Computed values

Q: What does LAK on r2SCAN geometries give for an H atom (neighbours Ga at 1.57 Å (which has 3 O), Zn at 2.08 Å (4 O); nearest O at 2.53 and 2.82 Å) at an O vacancy holding one H (charge +1; as H on metal; the missing O was bonded to 2 Ga and 1 Zn; nearest metals Ga at 1.8 Å, Zn at 2.0 Å, Ga at 2.8 Å, Zn at 3.3 Å and Ga at 3.5 Å) in amorphous In-Ga-Zn oxide (In:Ga:Zn = 1:3:2) (remark: such values missed their lab check, which had only other elements; a learned potential made the glass; includes a lasting rearrangement of the glass)?
A: The ²H NMR quadrupolar coupling parameter C_Q is 0.083 MHz and the quadrupolar asymmetry parameter ηQ is 0.14.

Task: estimate the r2SCAN ΔSCF on r2SCAN+rVV10 geometries result for an O atom (in C2H6O2Sb; bonded to H and Sb; accepting an H bond from O, donating an H bond to O) of the adsorbed product of the step O-Sb(OEt)2* + H2O → O-Sb(OH)(OEt)* + EtOH (earlier: Sb(OEt)3 binds at O-H and loses OEt as EtOH) on α-cristobalite SiO2(101) with 4.9 single silanols per nm² (coverage 0.61 per nm²) (remark: not checked against measurements; the product may have lower forms).
Answer: O 1s CLS in the initial-state approximation, relative to O bonded to 2 H in an isolated H2O molecule 0.74 eV

Q: What does rev-vdW-DF2 give for solid Ru(C5Me5)(CO)2Cl (molecular crystal, space group P-1, 2 formula units per primitive cell, an ordered model of a disordered crystal)?
A: The average Ru–Cl bond length is 2.437 Å, the average Ru–C bond length is 2.152 Å, the shortest intermolecular O···H distance is 2.40 Å, the minimum intermolecular H–H distance is 2.24 Å, the minimum intermolecular C–C distance is 3.38 Å and the shortest intermolecular Ru···C distance is 4.37 Å.

Task: estimate the r2SCAN result for an O atom (bonded to 4 In; 3.84 Å from the defect) at interstitial H (charge -1; as H on metal; nearest metals In at 1.9 Å, In at 1.9 Å, Ga at 2.6 Å, In at 3.2 Å and Ga at 3.3 Å) in non-crystalline In-Ga oxide of metal composition In:Ga = 2:1 (remark: such values missed their lab check; a learned potential made the glass; usually not the lowest form at this charge; includes a lasting rearrangement of the glass).
Answer: ¹⁷O quadrupolar coupling constant C_Q 1.94 MHz and quadrupolar asymmetry parameter ηQ 0.76